r²SCAN+rVV10 shifted to the HSE06 gap run on Cr1 Ge1 Se3 (P2_1/m) finished: refractive index extrapolated to infinite wavelength = 3.81, high-frequency dielectric constant = 14.5, real refractive index (589 nm) = 5.19, static electronic birefringence = 0.392, refractive-index anisotropy at 589 nm = 2.356, absorption threshold for vertical transitions at α = 1 μm⁻¹ = 1.16 eV